Simulation summary

According to DFT-HSE06, RhIr$_2$Fe (I-4m2) has a V/N of 14 Å^3/atom.

According to DFT-r2SCAN, beta-NaFeO2-type zinc germanium dinitride (uniaxial strain ε = -1% along [100]) has an energy relative to the unstrained structure of 0.975 meV per atom and a uniaxial stress (+ tensile, − compressive) of -2.747 GPa.

At the PET-MAD-S 1.6 (machine-learned potential) level, In$_2$AuAgZr$_8$ (C2/m) ((001)-plane biaxial strain: +3%, cell clamped out of plane) shows a lowest optical phonon frequency at Γ (imaginary shown as negative) of 45.11 cm^-1.

At the optB86b-vdW level, VAlGaInAs$_4$ (Pm) (uniaxial strain ε = +2.4% along [100]) shows a V/N of 25 Å^3/atom.

At the DFT (LDA) level, PbHgCa$_2$ (Fm-3m) (remark: without LO-TO splitting) shows a maximum zone-center phonon frequency (no LO-TO splitting) of 185 cm^-1.

According to DFT-HSE06, BaSiF$_6$ (barium silicofluoride) (R-3) has a calculated min. direct gap of 10.18 eV and a hole conductivity effective mass (directional harmonic mean) of 3.032 m0.

According to DFT-r2SCAN, CuRu$_4$Ta$_3$ (Pmmm) has a maximum first-shell Cu–neighbour separation r$_{max}$ of 3.229 angstrom.

At the HSE06+D3(BJ) level, ordered Hf$_{0.5}$Ti$_{0.5}$Te$_3$ (Pm) shows a V/N of 26 Å^3/atom.

According to DFT-r2SCAN, BiScO$_4$ (Cmmm) has a V/N of 13 Å^3/atom.

At the DFT-PBEsol level, HgPt$_4$ (R-3m) (remark: without LO-TO splitting) shows a maximum zone-center phonon frequency (no LO-TO splitting) of 185 cm^-1.

At the DFT-PBEsol level, CdZn$_3$Be$_2$Se$_2$Te$_4$ (C2) (uniaxial [100] strain of +2%, laterally clamped) (remark: without LO-TO splitting) shows a maximum zone-center phonon frequency (no LO-TO splitting) of 453 cm^-1.

At the r2SCAN+SOC level, NbSi$_2$C$_3$ (P6$_3$mc) shows a formation energy per atom of -0.1 eV/atom.